Calculated properties

r²SCAN+U predicts that FeMoF₆ [Imma] has a bulk modulus of 48 GPa.